Simulation summary

ordered In0.8Al0.2P0.2As0.8 in R3m | PBE+D3 (remark: doubtful: it includes the strain energy of another functional's geometry) | E_form: -0.30 eV/atom
Ba2PbAs2 in Cmc2_1 | PBEsol | E_form: -0.83 eV/atom
lanthanum orthotantalate in Cmc2_1 | SevenNet-0 (machine-learned potential) | E_form: -3.29 eV/atom
LaCuAl3 in I4mm | PET-OMat-S (machine-learned potential) | E_form: -0.49 eV/atom